DFT results

When Ir replacing W at a ⟨100⟩ dislocation of edge character in W (Im$\bar{3}$m) (b = ⟨100⟩, line direction ⟨011⟩, slip plane (011), defect spacing of 8.9 Å along the line) is calculated with GGA-PBEsol, the shortest bond length of Ir at the dislocation core is 2.56 Å, the Löwdin Q(Ir), core site is 0.30 e, the distance from the dislocation core center to the most stable site is 1.7 Å and the excess Voronoi volume of its most stable site in the clean dislocation core is -5.7 %.

When substitutional Ir on the Si site at the interstitial-type Frank partial dislocation in Si (Fd$\bar{3}$m) (Burgers vector 1/3⟨111⟩, line along ⟨110⟩, fault plane (111), core structure: 5/7 ring, with every atom fourfold, one defect per 15.4 Å of line) is calculated with r²SCAN, the distance between iridium and its closest atom in the bulk, charge +1 is 2.32 Å and the Löwdin charge of Ir in the bulk, charge state +1 is 0.17 e.

We ran r²SCAN on Ir_i in amorphous ZrO$_2$ (charge 0 e, most stable site in each amorphous cell, cell-averaged) (remark: this method missed its lab check; a learned potential made the glass) and found that its first-neighbour distance of the Ir atom is 1.98 Å.